Task: estimate the MS2 result for the hexagonal close-packed Ru(0001) surface (film thickness 8.5 Å) (remark: doubtful: it includes the strain energy of another functional's geometry).
Answer: surface energy 3.07 J/m²

Q: What does MEAM (force field) give for the CoCr(110) surface (space group P4/mmm, No. 123) (film thickness 8.6 Å)?
A: The surface energy is 1.90 J/m².